Compound; Symmetry; System; Method; Result
SrGaAlSe4; P4/nbm; hole transport; HSE06 with spin–orbit coupling; "Seebeck coefficient at 900 K and a carrier concentration of 1e+18 cm⁻³ 730 μV/K; Seebeck coefficient at 900 K and a carrier concentration of 1e+19 cm⁻³ 531 μV/K; Seebeck coefficient at 900 K and a carrier concentration of 1e+20 cm⁻³ 334 μV/K; Seebeck coefficient at 900 K and a carrier concentration of 1e+21 cm⁻³ 142 μV/K"
GaSb3(PO4)6; R3; -; r2SCAN; "average frequency weighted by the Ga partial VDOS 236 cm⁻¹; average frequency weighted by the Sb partial VDOS 247 cm⁻¹; average frequency weighted by the P partial VDOS 656 cm⁻¹; average frequency weighted by the O partial VDOS 525 cm⁻¹"